Computed values

We ran LDA on the rock-salt PbTe(001) surface (19.7 Å thin film) (remark: doubtful: it includes the strain energy of another functional's geometry) and found that its surface energy is 0.27 J/m2.

We ran PET-MAD-S 1.6 (machine-learned potential) on the NNbTa(11-20) surface in P3m1 (6.2 Å thin film) and found that its surface energy is 2.85 J/m2.